DFT results

- reaction Ru(Me-amd)2(CO)2(g) + SiH4(g) → Ru(s) + SiH3N(C(CH3)(NCH3))(CH3)(g) + CH3NHCHCH2(g) + CH2NH(g) + 2 CO(g), Me-amd: N,N'-dimethylacetamidinate: optB88-vdW//rev-vdW-DF2 (remark: this method missed its lab check, putting depositions too far uphill) electronic energy of reaction 2.68 eV, ΔG at 200 °C with each gas at 1 bar 0.35 eV, ΔG at 300 °C with each gas at 1 bar -0.11 eV, ΔG at 400 °C with each gas at 1 bar -0.57 eV